Simulation summary

Crystal & Space group & Functional & Enthalpy of formation [eV/atom] \\
\hline
PbNiO3 & Pnma & r2SCAN+U & -1.1 \\